According to r2SCAN+SOC, a Ti_Zr center in Zr₂PdAl₃ (space group R3̄m) (1 in 8) has a substitution energy of 0.51 eV.
At the HSE06 hybrid DFT level, Sn₂Ge₃S₂Se₃(010) (space group Cm) (5.9 Å film) shows an ionization potential of 4.76 eV.
According to DFT (PBEsol), Fe₄Pt₄Ni(100) (space group I4/mmm) (8.1 Å film) has a magnetic moment of 1.56 μB/atom.
At the r2SCAN meta-GGA level, Au₃Ag₂In (space group P2/m) shows a formation energy of -0.11 eV/atom.
Experiment gives AgCl (Fm-3m) an ionisation energy of 7.55 eV (UPS). At the DFT (PBEsol) level, AgCl(100) (space group P4₂/mnm) (14.1 Å film) shows an ionization potential of 5.97 eV.
According to r2SCAN+rVV10, YAlSi (space group P31m) has a density of states within about 0.4 eV of the Fermi level of 0.374 states/eV per atom.
At the SevenNet-l3i5 (machine-learned potential) level, a Fe_Sn center in a sheet of SnSeTe (1 in 8) (remark: doubtful: it includes the strain energy of another functional's geometry) shows a substitution energy of 0.42 eV.
At the r2SCAN+SOC level, a neutral Ca_La center in CaLaPt₄Sn₂ (space group P6̄m2) (32-atom cell) shows a density of states within about 0.4 eV of the Fermi level of 0.473 states/eV per atom.
According to r2SCAN meta-GGA, W₂CoNi(010) (space group C2/m) (6.9 Å film) has a density of states within about 0.2 eV of the Fermi level of 0.894 states/eV per atom, a spin polarisation near the Fermi level of -7.61 % and a largest spin moment on one atom of 1.589 μB.
At the HSE06+D3(BJ) level, a neutral V_S center (site 2 of 5) in Hf₄S₅Se₂Te (space group Cm) (24-atom cell, from the pure elements) (remark: doubtful: it includes the strain energy of another functional's geometry) shows a formation energy of 5.09 eV.
According to DFT-LDA, I substituting for Te in tetradymite-type Bi2Te2Se (space group R-3m) (1 in 14) has a substitution energy of -0.22 eV.
At the r2SCAN+SOC level, Hf₂Zn(100) (space group I4/mmm) (6.4 Å film) (remark: doubtful: it includes the strain energy of another functional's geometry) shows a surface energy of 2.15 J/m2.
According to HSEsol, CrMoAs₂(010) (space group Pmc2₁) (6.2 Å film) (remark: doubtful: it includes the strain energy of another functional's geometry) has a surface energy of 2.57 J/m2.
According to HSE12, Ga₃N₂P(112̄0) (space group P3m1) (8.5 Å film) has an ionization potential of 5.44 eV.
At the BEEF-vdW level, Ta₅Fe (space group P4/mmm) shows a density of states within about 0.2 eV of the Fermi level of 0.831 states/eV per atom, a spin polarisation near the Fermi level of 6.23 % and a largest spin moment on one atom of 0.955 μB.
At the r2SCAN+SOC level, a neutral V_Ag center in Pd₆Au₂Ag (space group C2/m) (36-atom cell) shows a density of states within about 0.4 eV of the Fermi level of 1.206 states/eV per atom.
According to DFT (PBEsol), Al substituting for Si (site 1 of 10) in SnSi5 (space group P3m1) (1 in 30) has a substitution energy of 0.27 eV.
At the HSE06 hybrid DFT level, Ga₃AlPAs₃(112̄0) (space group P3m1) (5.9 Å film) shows a mean distance to the nearest neighbour of 2.398 Å, a distance between the film's outermost nuclei of 4.444 Å and a shortest distance between two atoms of 2.307 Å.
According to BEEF-vdW, LaCuRuGe₂ (space group F222) has a density of states within about 0.4 eV of the Fermi level of 0.812 states/eV per atom.
At the DFT (PBEsol) level, CaYAuAg(110) (space group F4̄3m) (5.0 Å film) shows a surface energy of 0.82 J/m2.
According to rVV10, a nanosheet of GeSbTe₃ (space group R3m) (2 layers) (remark: doubtful) has a work function of 5.13 eV.
According to DFT (PBEsol), LiRuO₃(001) (space group P2₁/m) (14.2 Å film) has a surface energy of 0.88 J/m2.
At the HSE06 hybrid DFT level, a Pt_Pd center (site 3 of 4) in keithconnite (Pd₂₀Te₇) (1 in 20) shows a substitution energy of 0.60 eV.
At the DFT-LDA level, Cd substituting for Zn (8-fold site) in Pd4Zn2SnGe (space group P4/mmm) (1 in 8) shows a density of states within about 0.4 eV of the Fermi level of 0.383 states/eV per atom.